According to DD-PBE0, one F atom replacing one O atom in a-InGaZnO4 cooled at a rate of 3 K ps⁻¹ (site-averaged value) (remark: a learned potential made the glass; not checked against measurements; some sites trap no further electrons; some of its traps are shallow in r2SCAN, and may ionise in a larger cell) has a transition level below conduction band (+1/-1) of -0.33 eV.